Crystal	Symmetry	Case	Theory	Remark	Result
AlCo (211) surface	Pm-3m, no. 221	Al site 1.03 Å under the highest surface atom, stepped slab, 16.1 Å thick, 4.88 × 7.98 Å² cell	r2SCAN	-	Bader charge 1.60 e; d_min(Al-Co) 2.395 Å
TaN (111) surface	Fm-3m, no. 225	17.8 Å slab, cut between atomic planes 1.27 Å apart, with Ta outermost on one side and N on the other, reconstructed in a cell of 3.11 × 5.38 Å, on the side cut with N outermost, for the N atom 0.10 Å below the outermost atom	r2SCAN	in r2SCAN the structure is unstable, or nearly so, even before it's strained; may depend on the slab's thickness; the slab may have begun to change phase, so it may depend on the thickness; the clean faces are a reconstruction, which may need heat to form; the slab has begun to turn into another phase	Bader charge -1.47 e; d_min(N-Ta) 1.973 Å